{"formula": "CsEuBr3 (cesium europium bromide)", "sg": "Pnma, No. 62", "xc": "r2SCAN+rVV10 and HSE06", "high-frequency dielectric constant": 2.92, "ionic contribution to the dielectric constant": 4.07, "refractive index": 1.71, "Δn": 0.011, "sub-bandgap reflectance": 0.069, "electronic polarizability [Å³ per formula unit]": 18.2}
{"formula": "Sc3CrS6 (scandium chromium sulfide)", "sg": "R-3, No. 148", "xc": "hybrid DFT (HSE06)", "high-frequency dielectric constant": 7.31, "refractive index": 2.70, "Δn": 0.014, "sub-bandgap reflectance": 0.212, "electronic polarizability [Å³ per formula unit]": 32.7}
{"formula": "Al2Ag2Se3S", "sg": "C2, No. 5", "xc": "hybrid DFT (HSE06)", "high-frequency dielectric constant": 5.63, "refractive index": 2.37, "Δn": 0.072, "sub-bandgap reflectance": 0.166, "electronic polarizability [Å³ per formula unit]": 27.4}
{"formula": "ScWN3 (scandium tungsten nitride)", "sg": "P2_1/m, No. 11", "xc": "DFT (r2SCAN)", "high-frequency dielectric constant": 7.75, "ionic contribution to the dielectric constant": 14.4, "refractive index": 2.78, "Δn": 0.418, "sub-bandgap reflectance": 0.222, "electronic polarizability [Å³ per formula unit]": 11.2}
{"formula": "BaYAgSe3 (barium yttrium silver selenide)", "sg": "Cmcm, No. 63", "xc": "hybrid DFT (HSE06)", "high-frequency dielectric constant": 6.33, "refractive index": 2.52, "Δn": 0.121, "sub-bandgap reflectance": 0.186, "electronic polarizability [Å³ per formula unit]": 24.4}
{"formula": "YAuO2 (yttrium gold oxide)", "sg": "R-3m, No. 166", "xc": "DFT (r2SCAN)", "high-frequency dielectric constant": 5.12, "ionic contribution to the dielectric constant": 6.03, "refractive index": 2.26, "Δn": 0.108, "sub-bandgap reflectance": 0.150, "electronic polarizability [Å³ per formula unit]": 9.12}
{"formula": "ScHfTaO6 (scandium hafnium tantalum oxide)", "sg": "P4_2nm, No. 102", "xc": "hybrid DFT (HSE06)", "high-frequency dielectric constant": 4.31, "refractive index": 2.08, "Δn": 0.109, "sub-bandgap reflectance": 0.123, "electronic polarizability [Å³ per formula unit]": 13.6}
{"formula": "K2MnCl6 (potassium manganese chloride)", "sg": "Fm-3m, No. 225", "xc": "r2SCAN+U and HSE06", "high-frequency dielectric constant": 3.35, "ionic contribution to the dielectric constant": 3.89, "refractive index": 1.83, "Δn": 0.000, "sub-bandgap reflectance": 0.086, "electronic polarizability [Å³ per formula unit]": 24.0}
{"formula": "SrCa3S4 (strontium calcium sulfide)", "sg": "Cmmm, No. 65", "xc": "hybrid DFT (HSE06)", "high-frequency dielectric constant": 4.39, "refractive index": 2.09, "Δn": 0.001, "sub-bandgap reflectance": 0.125, "electronic polarizability [Å³ per formula unit]": 24.5}
{"formula": "Ba2Mg12Ge7 (barium magnesium germanide)", "sg": "P-3, No. 147", "xc": "DFT (r2SCAN)", "remark": "has imaginary modes", "high-frequency dielectric constant": 20.4, "refractive index": 4.52, "Δn": 0.222, "sub-bandgap reflectance": 0.406, "electronic polarizability [Å³ per formula unit]": 97.9, "max. polar LO freq. [cm⁻¹]": 311}
{"formula": "InS (indium sulfide)", "sg": "R-3m, No. 166", "xc": "r2SCAN and r2SCAN+rVV10", "high-frequency dielectric constant": 6.17, "ionic contribution to the dielectric constant": 2.56, "refractive index": 2.48, "Δn": 0.104, "sub-bandgap reflectance": 0.181, "electronic polarizability [Å³ per formula unit]": 7.99}
{"formula": "GeTe2O6", "sg": "P2_1/c, No. 14", "xc": "hybrid DFT (HSE06)", "high-frequency dielectric constant": 3.51, "refractive index": 1.87, "Δn": 0.095, "sub-bandgap reflectance": 0.092, "electronic polarizability [Å³ per formula unit]": 15.0}
{"formula": "AgBaP3O9", "sg": "P2_12_12_1, No. 19", "xc": "DFT (r2SCAN)", "high-frequency dielectric constant": 2.67, "ionic contribution to the dielectric constant": 4.16, "refractive index": 1.63, "Δn": 0.007, "sub-bandgap reflectance": 0.058, "electronic polarizability [Å³ per formula unit]": 17.3}
{"formula": "CaC2S2O6F6", "sg": "R-3, No. 148", "xc": "r2SCAN and r2SCAN+rVV10", "high-frequency dielectric constant": 2.04, "ionic contribution to the dielectric constant": 1.46, "refractive index": 1.43, "Δn": 0.005, "sub-bandgap reflectance": 0.031, "electronic polarizability [Å³ per formula unit]": 15.2}
{"formula": "P2Te3O11", "sg": "P21/c", "xc": "DFT (r2SCAN)", "high-frequency dielectric constant": 3.74, "ionic contribution to the dielectric constant": 11.3, "refractive index": 1.93, "Δn": 0.114, "sub-bandgap reflectance": 0.101, "electronic polarizability [Å³ per formula unit]": 25.7}
{"formula": "HfAuAl", "sg": "F-43m", "xc": "hybrid DFT (HSE06)", "high-frequency dielectric constant": 17.1, "refractive index": 4.13, "Δn": 0.000, "sub-bandgap reflectance": 0.372, "electronic polarizability [Å³ per formula unit]": 12.3}